Tl3HgBr5 (space group I4/mcm), (111) surface | r²SCAN | surface energy 0.1 J/m2
(103)-oriented LaPdSb2 surface (space group P4/nmm) | r²SCAN+rVV10 | surface energy 1.0 J/m2
(112)-oriented strontium copper tellurate surface (space group I4/m) | r²SCAN | surface energy 1.1 J/m2
(111)-oriented Hf6Pt7Al16 surface (space group Fm-3m) | r²SCAN | surface energy 1.7 J/m2
Zr2Ga3 (space group Fdd2), (011) surface | r²SCAN+rVV10 | surface energy 2.1 J/m2
(121)-oriented Ag2GaAlSe4 surface (space group I-4) | r²SCAN | surface energy 0.5 J/m2
BaAg2Au3 (space group Cmcm), (110) surface | r²SCAN | surface energy 0.7 J/m2
(10-11)-oriented SrTiSi3O9 surface (space group P-6c2) | r²SCAN (remark: perhaps lowered by a distortion) | surface energy 1.4 J/m2
(061)-oriented NbMoB surface (space group Cmcm) | r²SCAN | surface energy 3.3 J/m2
(01-12)-oriented Ti3MoIr2 surface (space group P-3m1) | r²SCAN | surface energy 3.1 J/m2
(110)-oriented Bi7Ta3O18 surface (space group C2/m) | r²SCAN | surface energy 0.8 J/m2
(1-10)-oriented In24Al7BN32 surface (space group P1) | r²SCAN | surface energy 1.4 J/m2
(010)-oriented Ag8Zn3Sc4ZrF28 surface (space group P1) | r²SCAN | surface energy 0.4 J/m2
In2TeS5 (space group P1), (2-21) surface | r²SCAN+rVV10 | surface energy 0.4 J/m2
B20 CoSi (space group P213), (110) surface, no spin | r²SCAN | surface energy 2.2 J/m2
Mn2Pd5Au5 (space group C2/m), (10-1) surface | r²SCAN+rVV10 | surface energy 1.8 J/m2
(111)-oriented Mn4Si7 surface (space group P-4c2) | r²SCAN (remark: may be polar) | surface energy 1.9 J/m2
(211)-oriented NiZn4 surface (space group I4/m), treated as non-magnetic | r²SCAN | surface energy 1.3 J/m2
(0001)-oriented dizirconium silicide surface (space group P-62m) | r²SCAN | surface energy 1.9 J/m2
(010)-oriented iron monoboride surface (space group Cmcm) | r²SCAN | surface energy 2.4 J/m2
(101)-oriented tetragonal tungsten disilicide surface | r²SCAN | surface energy 2.3 J/m2
(110)-oriented TaFeSi2 surface (space group Immm) | r²SCAN | surface energy 2.1 J/m2
FeSb2Se4 (space group C2/m), (001) surface | r²SCAN+rVV10 | surface energy 0.2 J/m2
Fe5Pd (space group Cmmm), (010) surface | r²SCAN | surface energy 2.0 J/m2